Calculated properties

a shorted capacitor of tetragonal (P4mm) KNbO3 (001) between Ir(001) electrodes, 16 cation planes thick, ending in NbO2 below and KO above, fcc Ir strained to fit the film, abrupt single-domain model, polarized toward the top interface, planes counted from the interface that the polarization points away from by r²SCAN+rVV10 (remark: not checked against measurements) -> layer-projected DOS at the Fermi energy, cation layer 1 0.21 per eV per cation, layer-projected DOS at the Fermi energy, cation layer 2 0.0033 per eV per cation, layer-projected DOS at the Fermi energy, cation layer 3 0.0052 per eV per cation, layer-projected DOS at the Fermi energy, cation layer 4 8.6e-05 per eV per cation, layer-projected DOS at the Fermi energy, cation layer 5 0.00044 per eV per cation, layer-projected DOS at the Fermi energy, cation layer 6 4.7e-06 per eV per cation
bare InP(110), band of the symmetric C-H stretch of CH3 bonded to N (one mode per cell) at the reacting site after the step SiMe3(NMe2) → SiMe3* + NMe2*, 1.5 nm² cell by GGA-PBEsol (remark: the product may have lower forms) -> harmonic wavenumber 2813 cm^-1
NbAl3 (space group I4/mmm), La(Nb) center, Δμi ≤ 0 and vacancy E_f ≥ 0 as the only bounds on the rich limits, no limits from other compounds by PBEsol on r²SCAN geometries (remark: not checked against measurements) -> solution energy of La under Nb-rich conditions, relative to bulk La 2.69 eV, solution energy of La under Al-rich conditions, relative to bulk La 0.99 eV
Ag atom dissolved interstitially in amorphous Si4O5N2, defect charge 0, ensemble average over cells by PBEsol on r²SCAN geometries (remark: not checked against measurements; a learned potential made the glass; charge or spin leaves the guest in some cells) -> migration barrier over 10 Å from the lowest-energy site 1.81 eV